Ge(111):H (1 H per top Ge), etch step (*Ge)SiF3 + H2O(g) → *GeH + SiF3(OH)(g) (H2O breaking the last Si-Ge back bond), 1.25 nm² supercell; r2SCAN+rVV10; Si-O distance at the transition state (a bond that the reaction forms): 1.74 Å; Ge-H distance at the transition state (a bond that the reaction forms): 1.97 Å; scissile O–H bond length in the transition structure: 1.11 angstrom; scissile Si–Ge bond length in the transition structure: 3.00 angstrom; lower limit for the imaginary reaction-coordinate frequency of the activated complex: 665 cm⁻¹
Si3N4 (amorphous, surface NH2: 4.3 nm⁻², surface NH: 4.3 nm⁻²), etch step (*N)3Si(OH) + H2O(g) + H2O(g) → (*N)2Si(OH)2 + *NH + H2O(g) (H2O breaking the Si-N back bond, with a second H2O as the proton's relay), Si center, neighbors before reaction O (1.65 Å), N (1.73 Å), N (1.78 Å) and N (1.79 Å), scission of the 1.78 Å bond, 1.16 nm² cell; r2SCAN+rVV10 (remark: one patch of a glass that a learned potential made; one site of one small amorphous model; the surface is metastable, as it has a lower form); Si-O distance at the transition state (a bond that the reaction forms): 1.77 Å; O-H distance at the transition state (a bond that the reaction forms): 1.19 Å; N-H distance at the transition state (a bond that the reaction forms): 1.44 Å; O-H bond length at the saddle point, shorter of two broken bonds: 1.13 angstrom; O-H bond length at the saddle point, longer of two broken bonds: 1.25 angstrom; scissile Si–N bond length in the transition structure: 1.94 angstrom